DFT results

## Sc3Ru3GeP2 (P-62m), (0001) surface, ending in Sc3Ge over Ru3P2
r2SCAN results
work function: 3.84 eV

## Ag1 As1 Ga2 Se2 (I-4m2, tetragonal), N_Se
r²SCAN+rVV10 with HSE06 band edges results
acceptor ionization energy (0/-): 0.31 eV
(0/-) charge transition level below the CBM: 0.61 eV

## wurtzite magnesium selenide (P6_3mc, hexagonal), Al_Mg
r²SCAN+rVV10 with HSE06 band edges results
remark: further charges may be stable
number of unpaired electrons in the +1 charge state: 0.00
number of unpaired electrons in the 0 charge state: 1

## Al2 Ca4 O11 Si2(100) slab (C2, monoclinic), terminated by Ca over a half-occupied layer of O and O, from the bulk band edges
HSE06 results
E_vac − E_CBM: 0.04 eV

## palladium(II) selenate (C2/c, monoclinic), N_O, site 8f at 0.02 0.23 0.08
r²SCAN with HSE06 band edges results
PL band width W(300 K) for hole capture by the -1 state: 0.40 eV

## Sr7Hf(BO3)6 (R-3), Be on B's site
r²SCAN with HSE06 band edges results
emission linewidth at 300 K for electron capture by the 0 charge state: 0.77 eV

## Al2 Cu2 S3 Te1 (C2, monoclinic), Mg_Al
r²SCAN with HSE06 band edges results
acceptor ionization energy (0/-): 0.11 eV
(0/-) charge transition level below the CBM: 2.27 eV

## (Ga0.875Sc0.125)2O3 (C2/m, monoclinic), random solid solution
r2SCAN results
cell volume per atom: 10.8 Å^3/atom

## lutetium orthothiophosphate(010) slab (P2_1/c, monoclinic), terminated by a half-occupied layer of S over a half-occupied layer of S, Lu, PS, 2 S, PS, Lu, 2 S, 2 S and Lu
r²SCAN+rVV10 results
E_surf: 0.34 J/m2

## Ge1 Mg2 P4 Sn1 (I-4, tetragonal), O_P
HSE06 results
(+/0) charge transition level above the VBM: 0.79 eV
donor ionization energy (+/0): 1.49 eV
acceptor ionization energy (0/-): 1.18 eV
(0/-) charge transition level below the CBM: 1.10 eV

## beta-gallium sesquioxide, (Li_Ga + Li_Ga) complex
r2SCAN results
remark: Li_Ga–Li_Ga(-4) may not be converged
association energy (Li_Ga[2-] + Li_Ga[2-] → (Li_Ga-Li_Ga)[4-], energy cost of separating the pair): -1.51 eV

## rubidium tetraiodozincate(001) slab (P2_1/m, monoclinic), terminated by Rb over I, from the bulk band edges
HSE06 results
IP: 3.94 eV

## Sc-Mn-Ga compound ScMn2Ga5 (I4/mmm, tetragonal), (001)-oriented surface, terminated by 2 Ga over Mn
r2SCAN results
work function: 4.55 eV

## bixbyite diindium trioxide (Ia-3, cubic), (V_In + Hf_In) complex
r2SCAN results
remark: the host may rearrange around Hf_In–v_In(+1)
metastable (+/0) charge transition level above the VBM: 1.06 eV

## spinel ZnIn2O4 (Fd-3m), interstitial O, in the growth that favours it most
r²SCAN with HSE06 band edges results
formation energy with the Fermi level at midgap: 3.12 eV

## B-ditantalum pentoxide (C2/c, monoclinic), Gd_Ta
r²SCAN with HSE06 band edges results
remark: further charges may be stable
unpaired electron count excluding 4f shells at charge 0: 0.00
unpaired electron count excluding 4f shells at charge -1: 1
unpaired electron count excluding 4f shells at charge -2: 0.00